First-principles data

According to r²SCAN+rVV10, Y₃ErTl₄S₈ [#166] (remark: 4f levels left out) has a calculated fundamental gap including spin–orbit effects of 1.54 eV.